Computed values

When the second transition state in the aqueous cleavage of the Si-C bond of SiF3-CH3 (a cluster model of a low-k organosilicate) by acid hydrolysis with H3O⁺ (4 further explicit waters, etchant at 1 mol/L, associative path; at this point: Si-O forms, Si-C breaks and H transfer) is calculated with ωB97M-V/SMD//B3LYP-D4, the Wiberg bond index of the Si–C bond to the leaving group is 0.46, the IAO partial charge of the central Si is 1.99 e and the IAO partial charge of the leaving carbon atom is -0.88 e.